DFT results

r2SCAN run on monoclinic Al7Ni4La3 [C2/m, no. 12] finished: E_f = -0.5 eV atom⁻¹
HSE06 run on monoclinic Tl3Rb2Br5 [C2/m, no. 12] finished: theoretical minimum direct band gap = 3.49 eV, theoretical band-gap energy (incl. SOC) = 3.19 eV, theoretical minimum vertical band gap in the presence of SOC = 3.31 eV
r²SCAN+rVV10 run on hexagonal ZnCuRh2Sr4 [P-6m2, no. 187] finished: unscreened Drude ħω_p = 2.93 eV, unscreened plasma energy (minimum over polarisation directions) = 2.72 eV, lowest plasmon energy ħω_pl = 5.92 eV, −ε1/ε2 at 633 nm = 0.06, fraction of incident sunlight absorbed by an opaque specimen = 46 %, luminous transmittance of a 10 nm thick film = 37 %
r2SCAN run on orthorhombic CoCaB14 [Imma, no. 74] finished: Co 3d electron count per atom (filled states) = 7.6, barycentre of the filled part of the Co 3d band referenced to the valence band edge Ev = -2.66 eV, B 2p electron count per atom (filled states) = 2.5, barycentre of the filled part of the B 2p band referenced to the valence band edge Ev = -5.69 eV
r²SCAN shifted to the HSE06 gap run on Rb2LaGaO4 [I-4] finished: direct absorption onset at α = 1 μm⁻¹ = 5.03 eV, theoretical energy difference ΔE (absorption onset minus band gap) = 0.53 eV, direct absorption onset at α = 10 μm⁻¹ = 5.70 eV, absorption coefficient at 589 nm from direct transitions = 0.00 per μm, ideal solar cell efficiency for a 0.5 μm thick absorber with direct absorption only = 0.0 %
r2SCAN run on monoclinic Ru2NbP12 [C2/c, no. 15] finished: density of states at the Fermi level = 0.22 per eV per atom
r2SCAN run on rhombohedral Y3O3Se [R-3, no. 148] finished: Pugh ratio (K/G) = 1.82, longitudinal wave speed cL = 5.96 km/s, transverse sound velocity = 3.36 km/s, average elastic wave velocity vm = 3.73 km/s, Debye temperature θD = 423 K, theoretical minimum κL = 1.0 W/m-K
r²SCAN+rVV10 run on triclinic C18H16N2O4 [P-1, no. 2] finished: CBM effective mass = 3.80 m_0
r2SCAN run on orthorhombic ZnAuAg2Ba [Imm2, no. 44] finished: absorption cross section per unit volume of a small sphere in water from 400 to 700 nm = 27 μm²/μm³, absorption cross section per unit volume of a small sphere in water from 700 to 1350 nm = 5.2 μm²/μm³
r2SCAN run on monoclinic Ti16C5N3 [Cm, no. 8] finished: shear modulus of elasticity = 84.0 GPa, Young's modulus = 216 GPa, negative ratio of transverse to axial strain = 0.28, D_calc = 4.67 g/cm^3, bulk modulus B = 166 GPa, universal anisotropy factor AU = 0.33
r2SCAN run on trigonal Ga2Ru3Sc [P-3m1, no. 164] finished: mean Sc Bader volume = 9.1 Å^3, mean Ru Bader volume = 17.5 Å^3, mean Ga Bader volume = 12.2 Å^3
r2SCAN run on orthorhombic RbBe4B3O9 [Pnma, no. 62] finished: mean Bader effective charge QB of Rb = 0.89 e, mean Bader effective charge QB of Be = 1.76 e, mean Bader effective charge QB of B = 2.42 e, mean Bader effective charge QB of O = -1.69 e
r2SCAN run on orthorhombic Sc4O [Cmce, no. 64] finished: cell volume per atom = 19 A^3/atom
HSE06 run on orthorhombic ordered Rb1.5Li0.5S [Ibam, no. 72] finished: theoretical band gap = 3.0 eV
r²SCAN+U run on trigonal W2CrRbO8 [P-3m1, no. 164] finished: DOS effective mass md* of the conduction band = 4.6 m_0, effective conduction band density of states (300 K) = 2.5e+20 cm^-3, energy of the next same-spin conduction band above the lowest conduction band = 0.00 eV, effective hole mass = 5.1 m_0, m*_DOS,h = 10 m_0, effective valence band density of states (300 K) = 7.9e+20 cm^-3
r2SCAN run on orthorhombic RhUSi [Pnma, no. 62] finished: mean U Bader volume = 20.1 Å^3, mean Rh Bader volume = 18.7 Å^3, mean Si Bader volume = 15.3 Å^3
r2SCAN run on monoclinic RuYCaSrO6 [Pc, no. 7] finished: DOS effective mass md* of the conduction band = 10 m_0, effective conduction band density of states (300 K) = 8.5e+20 cm^-3, energy of the next same-spin conduction band above the lowest conduction band = 0.00 eV, effective hole mass = 16 m_0, m*_DOS,h = 15 m_0, effective valence band density of states (300 K) = 1.4e+21 cm^-3
r2SCAN run on tetragonal Be2Na6O5 [P4_2/mnm, no. 136] finished: me* (∥ ab) = 0.42 m_0, electron m* (∥ c) = 0.52 m_0
r2SCAN run on ScZr3Ni2 [Pmc21] finished: CIELAB lightness L* = 77, a* (CIELAB colour) = 3, b* = 3, chroma C* = 4
r²SCAN+rVV10 shifted to the HSE06 gap run on triclinic C30H24N4 [P-1, no. 2] finished: n∞ = 1.93, high-frequency dielectric constant = 3.73, optical constant n at 589 nm = 2.09, Δn(λ → ∞) = 0.470, Δn(589 nm) = 0.749, direct absorption onset at α = 1 μm⁻¹ = 2.83 eV
r²SCAN shifted to the HSE06 gap run on orthorhombic magnesium carbonate (MgCO3) [Pnma, no. 62] finished: index of refraction for a-polarized light (589 nm) = 1.54, refractive index nb at 589 nm = 1.68, c-axis refractive index at 589 nm = 1.67; vs experiment: MgCO3 (magnesite, R-3c): refractive index 1.717 (single crystal, at 589 nm, in the basal plane), refractive index 1.509 (at 589 nm, along c)
r2SCAN run on Ba2InTiO6 [Fm-3m] finished: shortest Ti–O bond length = 1.96 Å, shortest In–O bond length = 2.16 Å, shortest Ba–O bond length = 2.91 Å
r²SCAN shifted to the HSE06 gap run on monoclinic Sc2Sr2O5 [C2/m, no. 12] finished: n∞ = 1.90, high-frequency dielectric constant = 3.59, optical constant n at 589 nm = 1.93, Δn(λ → ∞) = 0.067, Δn(589 nm) = 0.073, Abbe number Vd = 36
r2SCAN run on orthorhombic SnSc2 [Pnma, no. 62] finished: E_f = -0.6 eV atom⁻¹
r²SCAN+U run on rhombohedral CrCu3O6 [R3, no. 146] finished: energy above the hull (EAH) = 223 meV per atom, D_calc = 5.78 g/cm^3
r²SCAN+U run on orthorhombic NpTlSbO6 [Imma, no. 74] finished: net spin moment = 0.0 Bohr magnetons per atom
r2SCAN run on hexagonal In4Ag6Ba [P-6, no. 174] (remark: metallic, and in good metals electrons carry most of the heat) finished: Pugh ratio (K/G) = 3.55, longitudinal wave speed cL = 3.25 km/s, transverse sound velocity = 1.47 km/s, average elastic wave velocity vm = 1.66 km/s, Debye temperature θD = 175 K, theoretical minimum κL = 0.43 W/m-K
r²SCAN+rVV10 run on tetragonal Bi4AgPt3Ba2 [P-4m2, no. 115] finished: E_f = -0.6 eV atom⁻¹
r2SCAN run on Rb2TlScF6 [R-3] finished: Sc 3d electron count per atom (filled states) = 1.1, barycentre of the filled part of the Sc 3d band referenced to the valence band edge Ev = -3.11 eV, F 2p electron count per atom (filled states) = 5.7, barycentre of the filled part of the F 2p band referenced to the valence band edge Ev = -2.48 eV
r2SCAN run on tetragonal TaSmNaKO5 [P4/nmm, no. 129] finished: shear modulus of elasticity = 42.5 GPa, Young's modulus = 110 GPa, negative ratio of transverse to axial strain = 0.29, D_calc = 5.90 g/cm^3, bulk modulus B = 84.1 GPa, universal anisotropy factor AU = 0.74
r2SCAN run on trigonal NpNaCsBr6 [P-31c, no. 163], 237Np nuclear gamma resonance (NGR) spectrum finished: Np Mössbauer isomer shift with respect to NpAl2 = -2 mm/s
r²SCAN+rVV10 run on La6NiSb2 [P-62m] finished: resistivity × MFP, worst axis = 45.7 ×10⁻¹⁶ Ω m², spin polarisation of the current = -1 %